Simulation summary

With r2SCAN+rVV10, we obtain for the reaction Ta(NtBu)(NMe2)3 → C10H26N4Ta* + H* (by C-H scission; Ta(NtBu)(NMe2)3 = (tert-butylimido)tris(dimethylamido)tantalum) at a full inhibitor layer of butanethiol (bound by BuSH → C4H9* + S* + ½ H2; 2.7 per nm²), less one molecule per cell, on bare W(110) (1.48 nm² cell) (remark: not checked against measurements; the inhibitors move aside, over an unknown barrier) a reaction energy to the adsorbed products, relative to the separated reactants of -1.86 eV.